Calculated properties

ZrFeCoGa [F-43m, #216] / PET-OMat-S (machine-learned potential) (remark: without LO-TO splitting) / highest zone-center phonon frequency 236 cm⁻¹
MnBeZn₂S₄ [I-42m, #121] / PBEsol / net magnetic moment 0.62 μB per atom
ReTe₂ (rhenium ditelluride) [P-6m2, #187] / r2SCAN+rVV10 / density 8.878 g/cm³ / mean distance to the nearest neighbour 2.690 Å / lattice constant a 3.688 Å / lattice constant c 21.02 Å / mean distance from the Re site to its 6 nearest neighbours 2.690 Å [experiment: ReTe2 (orthorhombic, Pbca): density = 9.712 g/cm³ (X-ray density)]
Mg₂TiPN₄ [Fmm2, #42] / HSE06 / largest spin moment on one atom 0.654 μB